Sc2O3 (P-3m1) was studied in AFQMC on cohesion (with the RPA's size correction), where its atomisation energy per atom calculated with AFQMC equals 6.97 eV atom⁻¹ and its ratio of the correlation contribution to the total cohesive energy equals 31 %. Experimentally, Sc2O3 (Ia-3) has a cohesive energy of 7.07 eV per atom (heats of formation).